Simulation summary

compound & system & theory & remark & result \\
\hline
amorphous InGaO_x (In/Ga = 1/2) & In atom (bonded to 6 O; 3.27 Å from the defect) at interstitial H (charge +1; as a hydroxyl; nearest metals Ga at 2.4 Å, Ga at 2.5 Å, In at 2.6 Å, Ga at 2.9 Å and In at 3.3 Å) & HSE06 on r²SCAN geometries & such values missed their lab check, which had only other elements; a learned potential made the glass; includes a lasting rearrangement of the glass & quadrupole coupling constant C_Q of ¹¹⁵In 206 MHz \\
amorphous InZnO_x (In/Zn = 1/2) & In atom (bonded to 5 O; to 6 O without the defect; 2.46 Å from the defect) at an O vacancy (charge +2; the missing O was bonded to 2 In and 2 Zn; nearest metals Zn at 1.9 Å, In at 1.9 Å, Zn at 2.0 Å, In at 2.5 Å and Zn at 3.0 Å) & HSE06 on r²SCAN geometries & such values missed their lab check, which had only other elements; a learned potential made the glass & quadrupole coupling constant C_Q of ¹¹⁵In -207 MHz \\
amorphous InZnO_x (In/Zn = 2/1) & In atom (neighbours O at 2.06, 2.10, 2.16 and 2.20 Å; H at 1.92 Å; nearest metal Zn at 2.93 Å; 1.92 Å from the defect) at an O vacancy holding one H (charge +1; as H on metal; the missing O was bonded to 3 In and 1 Zn; nearest metals In at 2.1 Å, Zn at 2.4 Å, In at 2.6 Å, In at 2.7 Å and In at 3.0 Å) & HSE06 on r²SCAN geometries & such values missed their lab check, which had only other elements; a learned potential made the glass; includes a lasting rearrangement of the glass & quadrupole coupling constant C_Q of ¹¹⁵In -189 MHz; asymmetry parameter η of the electric field gradient tensor 0.75 \\
amorphous In2O3 & In atom (bonded to 4 O; to 5 O without the defect; 2.49 Å from the defect) at an O vacancy with one H 2.5 Å away (charge -1; as H on metal; the missing O was bonded to 3 In; the metals nearest to the vacant site are In at 1.7 Å, In at 2.0 Å, In at 2.5 Å, In at 3.3 Å and In at 4.0 Å) & LAK on r²SCAN geometries & such values missed their lab check, which had only other elements; a learned potential made the glass; it may ionize in a larger cell; metals trap two of the electrons, and in HSE06 such forms are almost never as stable as charge +1 & quadrupole coupling constant C_Q of ¹¹⁵In 268 MHz \\
amorphous InGaO_x (In/Ga = 3/1) & In atom (bonded to 5 O; 3.67 Å from the defect) at an O vacancy holding two H (charge +2; as one H on metal and a hydroxyl; the missing O was bonded to 4 In; nearest metals In at 2.2 Å, In at 2.2 Å, In at 2.2 Å, In at 2.7 Å and In at 3.8 Å) & r2SCAN meta-GGA & such values missed their lab check, which had only other elements; a learned potential made the glass & quadrupole coupling constant C_Q of ¹¹⁵In 231 MHz; asymmetry parameter η of the electric field gradient tensor 0.62 \\
amorphous InGaO_x (In/Ga = 2/1) & In atom (bonded to 6 O at 2.06 to 2.47 Å), defect-free quenched configuration #3 & r2SCAN meta-GGA & such values missed their lab check, which had only other elements; a learned potential made the glass; the sign means little, as η is near 1 & quadrupole coupling constant C_Q of ¹¹⁵In 257 MHz; asymmetry parameter η of the electric field gradient tensor 0.90 \\
amorphous InZnO_x (In/Zn = 5/1) & In atom (bonded to 5 O and 1 H; to 5 O without the defect; 2.27 Å from the defect) at interstitial H (charge -1; as H on metal; nearest metals In at 1.8 Å, In at 2.3 Å, In at 2.5 Å, In at 3.1 Å and In at 3.1 Å) & HSE06 on r²SCAN geometries & such values missed their lab check, which had only other elements; a learned potential made the glass; usually not the lowest form at this charge; includes a lasting rearrangement of the glass; the sign means little, as η is near 1 & quadrupole coupling constant C_Q of ¹¹⁵In 300 MHz \\
amorphous In-Ga-Zn-O (In:Ga:Zn = 4:1:1) & In atom (bonded to 5 O at 2.06 to 2.28 Å), defect-free quenched configuration #7 & HSE06 on r²SCAN geometries & such values missed their lab check, which had only other elements; a learned potential made the glass & quadrupole coupling constant C_Q of ¹¹⁵In -84 MHz \\
amorphous In-Ga-Zn-O (In:Ga:Zn = 10:1:1) & In atom (bonded to 5 O at 2.03 to 2.30 Å), defect-free quenched configuration #7 & HSE06 on r²SCAN geometries & such values missed their lab check, which had only other elements; a learned potential made the glass & quadrupole coupling constant C_Q of ¹¹⁵In 312 MHz \\
amorphous In-Ga-Zn-O (In:Ga:Zn = 2:1:3) & In atom (bonded to 6 O; 3.20 Å from the defect) at interstitial H (charge +1; as a hydroxyl; nearest metals In at 2.5 Å, In at 2.6 Å, Ga at 2.6 Å, Zn at 2.7 Å and In at 2.7 Å) & HSE06 on r²SCAN geometries & such values missed their lab check, which had only other elements; a learned potential made the glass & quadrupole coupling constant C_Q of ¹¹⁵In -358 MHz \\
amorphous InGaO_x (In/Ga = 1/1) & In atom (bonded to 5 O; 2.08 Å from the defect) at an O vacancy (charge +2; the missing O was bonded to 3 In and 1 Ga; nearest metals In at 2.1 Å, Ga at 2.2 Å, In at 2.3 Å, In at 2.6 Å and Ga at 3.4 Å) & LAK on r²SCAN geometries & such values missed their lab check, which had only other elements; a learned potential made the glass & quadrupole coupling constant C_Q of ¹¹⁵In 288 MHz \\
InGaZnO$_{4}$ in the amorphous state & In atom (with a share of the trapped electrons; neighbours O at 2.14, 2.18, 2.30 and 2.32 Å; nearest metal Ga at 2.61 Å; 1.52 Å from the defect) at an O vacancy with one H 2.6 Å away (charge -1; as H on metal; the missing O was bonded to 1 In, 1 Ga and 1 Zn; the metals nearest to the vacant site are In at 1.5 Å, Ga at 1.6 Å, Ga at 2.6 Å, Ga at 3.5 Å and Ga at 3.6 Å) & r2SCAN meta-GGA & such values missed their lab check, which had only other elements; a learned potential made the glass; the structure isn't a minimum in HSE06; metals trap two of the electrons, and in HSE06 such forms are almost never as stable as charge +1 & quadrupole coupling constant C_Q of ¹¹⁵In -272 MHz; asymmetry parameter η of the electric field gradient tensor 0.55 \\
amorphous In-Ga-Zn oxide (In:Ga:Zn = 3:1:1) & In atom (bonded to 6 O; 3.51 Å from the defect) at an O vacancy holding one H (charge +1; as H on metal; the missing O was bonded to 3 In and 1 Zn; nearest metals In at 2.1 Å, In at 2.2 Å, Zn at 2.2 Å, In at 2.4 Å and Ga at 2.9 Å) & LAK on r²SCAN geometries & such values missed their lab check, which had only other elements; a learned potential made the glass & quadrupole coupling constant C_Q of ¹¹⁵In -188 MHz \\
amorphous In-Ga-Zn-O (In:Ga:Zn = 1:4:1) & In atom (bonded to 5 O; 2.70 Å from the defect) at interstitial H (charge -1; as a hydroxyl; nearest metals Ga at 2.5 Å, Ga at 2.7 Å, In at 2.7 Å, In at 2.7 Å and Zn at 2.8 Å) & LAK on r²SCAN geometries & such values missed their lab check, which had only other elements; a learned potential made the glass; metals trap two of the electrons, and in HSE06 such forms are almost never as stable as charge +1; includes a lasting rearrangement of the glass & quadrupole coupling constant C_Q of ¹¹⁵In 272 MHz \\
amorphous In-Ga-Zn oxide (In:Ga:Zn = 2:1:2) & In atom (neighbours O at 2.09, 2.10, 2.14, 2.16 and 2.18 Å; nearest metal Zn at 2.96 Å; 2.33 Å from the defect) at an O vacancy (charge +2; the missing O was bonded to 3 In; nearest metals In at 2.3 Å, In at 2.4 Å, In at 2.5 Å, Zn at 3.2 Å and In at 3.4 Å) & HSE06 on r²SCAN geometries & such values missed their lab check, which had only other elements; a learned potential made the glass; includes a lasting rearrangement of the glass; the sign means little, as η is near 1 & quadrupole coupling constant C_Q of ¹¹⁵In 280 MHz; asymmetry parameter η of the electric field gradient tensor 0.92 \\
amorphous In-Ga-Zn oxide (In:Ga:Zn = 3:2:1) & In atom (bonded to 6 O; 3.96 Å from the defect) at an O vacancy with two H 2.1 and 4.1 Å away (charge +2; as one H on metal and a hydroxyl; the missing O was bonded to 1 In and 2 Ga; the metals nearest to the vacant site are Ga at 2.4 Å, In at 2.5 Å, Ga at 2.6 Å, In at 3.2 Å and In at 3.3 Å) & HSE06 on r²SCAN geometries & such values missed their lab check, which had only other elements; a learned potential made the glass & quadrupole coupling constant C_Q of ¹¹⁵In 140 MHz \\